First-principles data

We ran revPBE on FeCo3 (space group Pm-3m) and found that its density of states at the Fermi level is 0.952 states/eV per atom, its mean Fermi velocity is 3.338 10⁵ m/s, its spin polarisation near the Fermi level is -67.68 % and its largest spin moment on one atom is 2.677 μB. We ran PW91 on NbSiC2 (space group P63mc) and found that its density of states at the Fermi level is 0.450 states/eV per atom. When TlBPAs (space group R3m) is calculated with GGA-PBEsol, the density of states at the Fermi level is 0.162 states/eV per atom and the mean Fermi velocity is 5.917 10⁵ m/s. We ran r2SCAN meta-GGA on Zr2CN (space group P4/mmm) (+2.25% uniaxial strain along [100]) and found that its density of states at the Fermi level is 0.235 states/eV per atom, its mean Fermi velocity is 8.350 10⁵ m/s, its energy relative to the unstrained cell is 8.064 meV/atom and its uniaxial stress, positive in tension is 9.133 GPa. When CoPd3Si4 (space group Pm) ((001) plane strained biaxially by +1.2%) is calculated with GGA-PBE, the density of states at the Fermi level is 0.266 states/eV per atom. When a sheet of La2O2In2Se3S is calculated with revPBE+D3(BJ), the density of states at the Fermi level is 0.267 states/eV per atom. When HfTiN (space group Pmn21) is calculated with r2SCAN meta-GGA, the density of states at the Fermi level is 0.436 states/eV per atom. We ran r2SCAN meta-GGA on PbSiGe2 (space group P3m1) and found that its density of states at the Fermi level is 0.193 states/eV per atom and its mean Fermi velocity is 4.220 10⁵ m/s.